adsorbate-free Co(0001), surface Co atom (bonded to H and 9 Co; level with the adsorbate-free surface's top heavy atom; one of 3 alike) beside reacted HI (split into I (on Co) and H (on Co)), surface coverage 1.19 nm⁻² / RPBE ΔSCF on r²SCAN+rVV10 geometries (remark: its lab check passed, but had no case like this; other products may be lower; about the mean of a spin-split line) / cobalt 2p3/2 core-electron binding energy shift (ΔCEBE) from the same level in the substrate: -0.13 eV